r2SCAN+U predicts that MgZnNiMnTi4O12 (P1) has a ratio of bulk to shear moduli (K/G) of 2.33, a speed of sound (longitudinal) of 7.90 km/s, a shear wave velocity of 4.13 km/s, a mean sound velocity v_m of 4.62 km/s, a T_Debye of 630 K and a minimum lattice thermal conductivity κ_min of 1.9 W/m·K.
r2SCAN+rVV10 predicts that C6H13N15O5 (P-1) has a formation energy of -0.19 eV/atom.
DFT (r2SCAN) gives Ni2Au2Zn3 (C2/m) a bulk modulus K of 148 GPa.
DFT (r2SCAN) predicts that Ti6GaC4 (Cmcm) has an average interband ε₂ between 800 and 2500 nm of 24.
r2SCAN+U gives KCr2O4 (P2/m) a wavelength of the reflectance dip of 630 nm and a reflectivity at the bottom of the spectral dip of 7 %.
DFT (r2SCAN) gives V2NiPd8 (C2/m) a volume magnetization μ_0M of 0.18 T and a spin polarization P at the Fermi energy of 35 %.
DFT (r2SCAN) gives ZrNiSi2 (Cmcm) a bulk modulus K of 169 GPa.
DFT (r2SCAN) predicts that Nd3Co13B2 (P6/mmm) has an ω_p of 2.98 eV, an rms band velocity at the Fermi level of 2.34 ×10⁵ m/s, a resistivity–mean free path product (ρλ) of 16.9 ×10⁻¹⁶ Ω m², a minimum plasma frequency of 2.89 eV, a Drude plasma energy (maximum over directions) of 3.15 eV and a ρλ along the most favorable axis of 15.2 ×10⁻¹⁶ Ω m².
DFT (r2SCAN) predicts that PdPtAgZn (P4mm) has a bare intraband plasma frequency ħω_p of 7.09 eV, a lowest bare plasma energy over all polarisations of 7.01 eV, a localized surface plasmon resonance quality factor −ε_1/ε_2 at 633 nm of 0.40, a solar absorptance of an opaque sample of 34 %, a daylight transmission at 10 nm thickness of 29 % and a hyperbolic spectral bandwidth Δ(ħω) of 0.00 eV.
r2SCAN+U predicts that LiSr3MoO6 (C2/c) has a CBM effective mass of 1.70 m_e.
DFT (r2SCAN) gives Ca2Ni4GeSi (P-3m1) (remark: metallic, and in good metals electrons carry most of the heat) a ratio of bulk to shear moduli (K/G) of 2.02, a speed of sound (longitudinal) of 5.30 km/s, a shear wave velocity of 2.90 km/s, a mean sound velocity v_m of 3.23 km/s, a T_Debye of 374 K and a minimum lattice thermal conductivity κ_min of 0.93 W/m·K.
DFT (r2SCAN) predicts that Co4InGe6 (I-42m) has an average net Bader charge per Co atom of -0.31 e, an average net Bader charge per In atom of 0.68 e and an average net Bader charge per Ge atom of 0.10 e.
hybrid DFT (HSE06) predicts that Lu2GeO5 (C2/c) has a theoretical direct gap E_g^dir of 5.55 eV, a bandgap calculated with spin–orbit coupling (SOC) of 5.53 eV and a theoretical minimum vertical band gap in the presence of SOC of 5.53 eV.
DFT (r2SCAN) gives Ca3Cu4Ga4 (I-43m) a n(Cu 3d) per atom summed over filled states of 9.7, a band center ε_3d − E_F of occupied Cu states of -3.43 eV, a n(Ga 4s) per atom summed over filled states of 1.5, a band center ε_4s − E_F of occupied Ga states of -6.35 eV, a n(Ga 4p) per atom summed over filled states of 2.9 and a band center ε_4p − E_F of occupied Ga states of -2.24 eV.
r2SCAN+rVV10 gives C16H12N2NiO5 (P-1) an elastic constant C45 of -6.7 GPa, an elastic constant C46 of -3.3 GPa and an elastic constant C56 of 0.9 GPa.
r2SCAN+rVV10 gives Rb4KCe3Se8 (R-3m) a magnetic moment of 0.06 μB/atom.
hybrid DFT (HSE06) gives Eu3(SeO3)2Cl2 (C2) a theoretical VBM–CBM gap of 2.48 eV.
r2SCAN+U gives RbCoTeO6 (P312) a DOS effective mass m_d* of the conduction band of 6.7 m_e, an effective density of states for electrons at T = 300 K of 4.3e+20 per cm³, a ΔE to next CB (same spin) of 0.04 eV, an exchange splitting between the conduction band minima of the two spin channels of 0.39 eV, a hole effective mass m_p* of 3.0 m_e and a m_dh* of 3.3 m_e.
DFT (r2SCAN) gives Rb2BeF4 (Pnma) an elastic constant C44 of 15.7 GPa, an elastic constant C55 of 18.8 GPa and an elastic constant C66 of 18.3 GPa.
DFT (r2SCAN) gives YRuCu (Imma) an optical absorption per unit volume of a small spherical particle in water between 400 and 700 nm of 14 μm²/μm³ and an optical absorption per unit volume of a small spherical particle in water between 700 and 1350 nm of 4.1 μm²/μm³.
r2SCAN+rVV10 predicts that Ta3SeIBr6 (P3m1) has a Ta–Se nearest-neighbor distance of 2.53 Å, a Ta–Br nearest-neighbor distance of 2.55 Å and a Ta–I nearest-neighbor distance of 2.97 Å.
r2SCAN+rVV10 gives CaHg2Cl6 (P-1) a m_dh* of 2.3 m_e, a VB effective density of states at 300 K of 8.8e+19 per cm³ and an energy spacing of the two uppermost valence bands of 0.00 eV.
DFT (r2SCAN) gives Ni6SnAs (P4/mmm) an imaginary part of the interband dielectric function at 0.5 eV of 31, an imaginary part of the interband dielectric function at 0.75 eV of 43, an imaginary part of the interband dielectric function at 1 eV of 50, an imaginary part of the interband dielectric function at 1.25 eV of 60, an imaginary part of the interband dielectric function at 1.5 eV of 52 and an imaginary part of the interband dielectric function at 2 eV of 20.
DFT (r2SCAN) gives Tl3Mn2VSe6 (C2/m) a V quadrupolar coupling constant C_Q (absolute value) of 2.84 MHz and a highest nuclear quadrupole resonance frequency of vanadium of 0.597 MHz.